DFT results

PBE predicts that the CsCl-type caesium iodide (110) surface (6.6-Å-thick slab) has an E_vac − E_CBM of 1.60 eV. Experiment gives CsI (Pm-3m) an electron affinity of 0.1 eV.

PBE gives the orthorhombic ordered Ga0.5Al0.5N (100) surface (Pmn21) (6.3-Å-thick slab) an E_vac − E_CBM of 3.63 eV.

HSE06@PBE predicts that a 2D sheet of monoclinic S1 Te1 W1 (C2/m) (1 monolayer) has an E_vac − E_CBM of 3.16 eV.

HSE06 predicts that the (001) surface plane of cubic IrSi (iridium monosilicide) (P213) (4.7-Å-thick slab) (remark: doubtful: the step to a band edge, which was taken from another method's bands, may not hold here) has an E_vac − E_CBM of 4.68 eV.

PBEsol gives the α-gallium sesquioxide (0001) surface (R-3c) (13.4-Å-thick slab) an E_vac − E_CBM of 4.12 eV. As measured, Ga2O3 (C2/m) has an electron affinity of 4 eV (approximate).

MS2 predicts that the orthorhombic ordered Ge0.5Si0.5O2 (010) surface (Cmmm) (9.2-Å-thick slab) has an E_vac − E_CBM of 5.41 eV.

HSE06 predicts that the monoclinic Ga1 Lu1 O3 (001) surface (C2/m) (6.0-Å-thick slab) has an E_vac − E_CBM of 3.80 eV.

LDA predicts that the monoclinic Al1 B1 N2 (010) surface (Cm) (5.4-Å-thick slab) has an E_vac − E_CBM of 3.16 eV.

r2SCAN gives the rutile titanium(IV) oxide (100) surface (P42/mnm) (4.6-Å-thick slab) an E_vac − E_CBM of 4.69 eV. Experiment gives TiO2 (rutile, P42/mnm) an electron affinity of 4 eV (single crystal, vacuum-reduced n-type, derived using Au work function 4.9 eV, Au Schottky barrier height).

PBE+D3(BJ) gives a sheet of HfZrN2Cl2 (R3m) (2 layers) an E_vac − E_CBM of 4.56 eV.

WC predicts that the (010) surface of thenardite (Na2SO4) (Fddd) (4.8 Å film) has an E_vac − E_CBM of 1.14 eV.

HSE06@PBE gives a 2D sheet of monoclinic ordered GeS0.5Se0.5 (P21/m) (4L) an E_vac − E_CBM of 3.42 eV.

HSE06@PBE gives the trigonal Cd2 Te3 Zn1 (11-20) surface (P3m1) (9.1-Å-thick slab) an E_vac − E_CBM of 3.64 eV.

LDA predicts that a 2D sheet of trigonal ordered InSe0.5S0.5 (P3m1) (4L) (remark: doubtful) has an E_vac − E_CBM of 5.54 eV.

PBE0@PBE gives a 2D sheet of monoclinic In3 S1 Se2 (Cm) (1 monolayer) an E_vac − E_CBM of 3.84 eV.

PBE predicts that the rhombohedral Al1 N4 Sc1 Y2 (11-20) surface (R-3m) (8.2-Å-thick slab) has an E_vac − E_CBM of 2.53 eV.

PBE gives the orthorhombic Hf1 O8 Ti2 Zr1 (100) surface (Imm2) (10.1-Å-thick slab) an E_vac − E_CBM of 5.38 eV.

HSE06@PBE predicts that the orthorhombic ordered Mg0.5Cd0.5F2 (100) surface (Cmmm) (13.9-Å-thick slab) has an E_vac − E_CBM of 4.71 eV.

PBE predicts that the (11-20) surface of AgInAsI (R3m) (6.5 Å film) has an E_vac − E_CBM of 4.25 eV.

r2SCAN gives the orthorhombic barium dichloride (001) surface (Pnma) (18.7-Å-thick slab) an E_vac − E_CBM of 1.20 eV.

LDA predicts that a sheet of Sn3S4Se2 (Cm) (1 layer) (remark: doubtful) has an E_vac − E_CBM of 5.25 eV.

rev-vdW-DF2 gives the zinc blende Sn0.5Ge0.5 (110) surface (11.0 Å film with H-terminated surfaces) an E_vac − E_CBM of 4.38 eV.

PBE predicts that the (11-20) surface of CaTiO2Te (P3m1) (7.3 Å film) has an E_vac − E_CBM of 3.30 eV.

PW91 predicts that the rhombohedral Br1 Hg2 P1 (11-20) surface (R3m) (6.5-Å-thick slab) has an E_vac − E_CBM of 3.97 eV.

PBE gives the PbFCl-type barium hydride chloride (100) surface (8.8-Å-thick slab) an E_vac − E_CBM of 1.29 eV.

HSE06@PBE predicts that the α-caesium chloride (110) surface (8.6-Å-thick slab) has an E_vac − E_CBM of 0.84 eV.

r2SCAN predicts that the wurtzite Si0.5Ge0.5 (11-20) surface (P63mc) (7.8 Å film with H-terminated surfaces) has an E_vac − E_CBM of 2.98 eV.

optB86b-vdW gives a 2D sheet of rhombohedral moly disulfide (2L) (remark: doubtful) an E_vac − E_CBM of 4.39 eV. When MoS2 (P63/mmc) is measured, the electron affinity is 4 eV.

PBE+D3(BJ) predicts that the wurtzite lithium chloride (10-10) surface (6.8-Å-thick slab) has an E_vac − E_CBM of 1.85 eV.

AM05 gives the orthorhombic Bi1 Nb1 Te4 (110) surface (Imma) (5.7-Å-thick slab) an E_vac − E_CBM of 4.43 eV.

HSE06@PBE predicts that the CuPt-type In0.5Ga0.5P (11-20) surface (8.0-Å-thick slab) has an E_vac − E_CBM of 3.74 eV.

RPBE gives a 2D sheet of orthorhombic AsN (arsenic mononitride) (Cmc21) (1 monolayer) an E_vac − E_CBM of 3.08 eV.